{"compound": "Si-doped tetragonal Hf₀.₅Zr₀.₅O₂ (P42/nmc) with 6.25% of the cation sites substituted", "system": "in-plane lattice fixed to the polar phase's (111) plane at -1% biaxial strain, most stable orientation of this phase, one Hf₁₅Zr₁₅Si₂O₆₄ special quasirandom structure", "method": "r2SCAN+rVV10", "remark": "the tetragonal cell is distorted, and is tetragonal only on average", "average effective coordination number of Si": 4.0, "mean bond distance of Si to its bonded neighbours [Å]": 1.670, "average effective coordination number of Hf": 6.2, "mean bond distance of Hf to its bonded neighbours [Å]": 2.116, "average effective coordination number of Zr": 6.7, "mean bond distance of Zr to its bonded neighbours [Å]": 2.149}
{"compound": "HfO₂:Si (Pca2₁, Si on 6.25% of cation sites)", "system": "(111)-oriented film at -1% biaxial strain, single Hf₃₀Si₂O₆₄ special quasirandom structure", "method": "r2SCAN+rVV10", "average effective coordination number of Si": 4.8, "mean bond distance of Si to its bonded neighbours [Å]": 1.751, "average effective coordination number of Hf": 6.4, "mean bond distance of Hf to its bonded neighbours [Å]": 2.111, "average effective coordination number of O": 3.1, "mean bond distance of O to its bonded neighbours [Å]": 2.068}